When BiInSb2Se2Te4 (space group Pm) is calculated with r2SCAN (remark: doubtful: the gap is so narrow that the bands may be inverted), the hole mass (harmonic mean over directions) is 0.258 m_e.
When the (110) face of NiPdCoMn (space group Pmm2) (6.4 Å film) is calculated with PBEsol, the density of states within about 0.2 eV of the Fermi level is 0.956 states/eV per atom, the spin polarisation near the Fermi level is -61.61 % and the largest spin moment on one atom is 3.732 μB.
When the (100) face of t-ZrO2 (9.0 Å film) is calculated with BLYP, the electron affinity is 2.1 eV. In the lab, ZrO2 (phase not stated) shows an electron affinity of 2.5 eV.
We ran PBE0 on tin on the antimony site in In3As2Sb (space group I-4m2) (1 in 5) (remark: doubtful) and found that its net spin moment of the cell is 1 μB.